With HISS, we obtain for defect complex of an oxygen vacancy and an added nitrogen atom near the a-SiO₂/a-InGaZnO₄ heterointerface (model 2) (in the amorphous InGaZnO₄, 1.3 Å away from interface 2) (remark: one site in one model; the defect moves or rebonds away from this site; includes a wider rearrangement of the stack; an unsure charge correction; the same calculation in HSE06 missed its lab check) an E_t − E_v (+5/+2), a-InGaZnO₄ of 2.23 eV.
With r2SCAN, we obtain for interstitial O near the interface of amorphous Al2O3 on amorphous InGaZnO4 (0.9 Å into the amorphous Al2O3 from interface 2, bonded to 2 O at charge +2, bonded to 3 Al at charge -2) (remark: one site in one model; the glass itself may hold the carrier; not converged with the cell's size; the same calculation in HSE06 missed its lab check) an E_t − E_v (0/-2), a-InGaZnO₄ of 1.24 eV.